First-principles data

- HO–Si–O–Si(O)(O)–NH2 surface dimer under +0.5% strain: VASP (PBE, half hole) O 1s core-level shift -0.46 eV, Si 2p core-level shift of the right atom 3.82 eV
- Al1 Ba3 F5 Sn1 (space group #160): DFT (r2SCAN) formation energy from the elements -3.14 eV/atom
- Ge2 S1 Se1 (space group #11): r2SCAN+D4 cell volume per atom 22.6 Å^3/atom
- Cu1 Se4 Tl1 Y2 (space group #160): hybrid DFT (HSE06) theoretical band gap 1.71 eV